* Cs6K4Pd3Pt2C10 in #8: Slack's formula on r2SCAN's elastic constants lattice thermal conductivity at 300 K from the Slack model 0.2 W/m-K
* ScOF (scandium oxyfluoride) in #11: Slack's formula on r2SCAN's elastic constants lattice thermal conductivity at 300 K from the Slack model 12.9 W/m-K
* LiIn3GaP3TeS in #44: Slack's formula on r2SCAN+rVV10's elastic constants lattice thermal conductivity at 300 K from the Slack model 2.6 W/m-K
* CuBe2CoO4 in #166: Slack's formula on r2SCAN+U's elastic constants lattice thermal conductivity at 300 K from the Slack model 18.8 W/m-K
* TiO2 in C2/m: Slack's formula on r2SCAN's elastic constants lattice thermal conductivity at 300 K from the Slack model 1.9 W/m-K [experimental value: TiO2 (phase not stated): thermal conductivity = 9 W/(m K) (approximate value)]
* chalcopyrite magnesium silicon arsenide in #122: Slack's formula on r2SCAN's elastic constants lattice thermal conductivity at 300 K from the Slack model 5.3 W/m-K
* KNa5AlAs3 in #2: Slack's formula on r2SCAN's elastic constants lattice thermal conductivity at 300 K from the Slack model 1.8 W/m-K
* Pt2VO6 in #12: Slack's formula on r2SCAN+U's elastic constants lattice thermal conductivity at 300 K from the Slack model 1.3 W/m-K
* KCaWReO8 in #13: Slack's formula on r2SCAN's elastic constants lattice thermal conductivity at 300 K from the Slack model 1.0 W/m-K
* Tl5V3O12 in #15: Slack's formula on r2SCAN+U's elastic constants lattice thermal conductivity at 300 K from the Slack model 0.7 W/m-K
* BePt4S5 in #119: Slack's formula on r2SCAN's elastic constants lattice thermal conductivity at 300 K from the Slack model 1.8 W/m-K
* WMoTe2S2 in Pmc21: Slack's formula on r2SCAN+rVV10's elastic constants lattice thermal conductivity at 300 K from the Slack model 4.9 W/m-K
* Ba3LaAlGeO8 in #7: Slack's formula on r2SCAN's elastic constants lattice thermal conductivity at 300 K from the Slack model 2.8 W/m-K
* GaGeP in P3m1: Slack's formula on r2SCAN's elastic constants lattice thermal conductivity at 300 K from the Slack model 21.3 W/m-K
* hexagonal delafossite copper scandium oxide: Slack's formula on r2SCAN's elastic constants lattice thermal conductivity at 300 K from the Slack model 4.1 W/m-K
* Ta2V4O9 in #165: Slack's formula on r2SCAN+U's elastic constants lattice thermal conductivity at 300 K from the Slack model 3.0 W/m-K
* Rb4Cu2HgO4 in C2/m: Slack's formula on r2SCAN+U's elastic constants lattice thermal conductivity at 300 K from the Slack model 0.4 W/m-K
* GeB2O5 in C2: Slack's formula on r2SCAN's elastic constants lattice thermal conductivity at 300 K from the Slack model 21.0 W/m-K
* CrWO4 in #65: Slack's formula on r2SCAN+U's elastic constants lattice thermal conductivity at 300 K from the Slack model 25.4 W/m-K
* LiCuO2 in #176: Slack's formula on r2SCAN+U's elastic constants lattice thermal conductivity at 300 K from the Slack model 0.2 W/m-K
* PtSiS in #198: Slack's formula on r2SCAN+rVV10's elastic constants lattice thermal conductivity at 300 K from the Slack model 14.1 W/m-K
* CeHfSbO6 in #149: Slack's formula on r2SCAN's elastic constants lattice thermal conductivity at 300 K from the Slack model 6.0 W/m-K
* LiZnGaGeP2S2 in P-4: Slack's formula on r2SCAN's elastic constants lattice thermal conductivity at 300 K from the Slack model 2.8 W/m-K
* YWB4 in #55: Slack's formula on r2SCAN's elastic constants lattice thermal conductivity at 300 K from the Slack model 50.5 W/m-K
* Cu7MgGe8O24 in #10: Slack's formula on r2SCAN's elastic constants lattice thermal conductivity at 300 K from the Slack model 1.1 W/m-K
* Ni17O24 in P2/m: Slack's formula on r2SCAN+U's elastic constants lattice thermal conductivity at 300 K from the Slack model 5.3 W/m-K
* Mg7Ge2Bi2 in #115: Slack's formula on r2SCAN's elastic constants lattice thermal conductivity at 300 K from the Slack model 2.1 W/m-K
* Rb4SnO4 in P212121: Slack's formula on r2SCAN's elastic constants lattice thermal conductivity at 300 K from the Slack model 0.3 W/m-K
* PON (phosphorus oxynitride) in #88: Slack's formula on r2SCAN's elastic constants lattice thermal conductivity at 300 K from the Slack model 21.7 W/m-K
* MgSi2P2Cl2 in R-3m: Slack's formula on r2SCAN+rVV10's elastic constants lattice thermal conductivity at 300 K from the Slack model 3.3 W/m-K
* zinc-blende aluminum phosphide in #216: Slack's formula on r2SCAN+rVV10's elastic constants lattice thermal conductivity at 300 K from the Slack model 37.3 W/m-K [experimental value: thermal conductivity = 92 W/(m K) (sphalerite, 300 K)]
* AgScS2 in #156: Slack's formula on r2SCAN+rVV10's elastic constants lattice thermal conductivity at 300 K from the Slack model 1.1 W/m-K